Calculated properties

Formula, Symmetry, Method, Formation energy per atom [eV per atom]
B2K3O12Ta3, #189, hybrid DFT (HSE06), -2.73